We ran MACE-MPA-0 (machine-learned potential) on AgAlSSe [Cc] (+0.75% equibiaxial strain in (010)) and found that its volume is 23.8 Å³/atom.

When RhCo [P3m1] is calculated with DFT-PBE (remark: not the ground state; without LO-TO splitting), the highest zone-center phonon frequency is 276 cm-1.

We ran DFT-PBEsol on GdO [R3m] and found that its volume is 18.7 Å³/atom.

We ran PBE+D3(BJ) on HfTe2 [P-3m1] and found that its density is 8.442 g/cm³, its mean distance to the nearest neighbour is 2.869 Å, its lattice constant a is 3.879 Å, its lattice constant c is 6.547 Å and its mean distance from the Te site to its 3 nearest neighbours is 2.869 Å. Experiment gives it a = 3.95, c = 6.66 Å (hexagonal).